PBEsol ΔSCF on r2SCAN+rVV10 geometries predicts that an Ir atom (in C6H8Ir; bonded to 4 C, and to O of the surface) of the adsorbed product of the step O-H* + Ir(MeCp)(chd) → O-Ir(chd)* + MeCpH (chd = 1,3-cyclohexadiene) on α-cristobalite SiO2(101) with 4.9 Q³ silanols/nm² (0.61 nm⁻² coverage) (remark: not checked against measurements; the product may have lower forms; less sure for a transition metal in a compound) has a core-level Ir 4f7/2 binding-energy shift (relative to Ir bonded to 9 C in gaseous Ir(MeCp)(chd)) of 0.47 eV.